1. Sr6P3N in R-3: r2SCAN shear modulus G 14 GPa, modulus of elasticity in tension 37 GPa
2. GeI<sub>2</sub>Cl<sub>2</sub> in C2/c: r²SCAN+rVV10 shear modulus G 4 GPa, modulus of elasticity in tension 11 GPa
3. Mo<sub>5</sub>Cu<sub>4</sub>O<sub>17</sub> in P-1: r²SCAN+U shear modulus G 29 GPa, modulus of elasticity in tension 78 GPa
4. zinc-blende GaSb in F-43m: r2SCAN shear modulus G 35 GPa, modulus of elasticity in tension 86 GPa; vs experimental value: shear modulus 35.4 GPa (zincblende, isotropic polycrystal average), Young's modulus 76 GPa (sphalerite)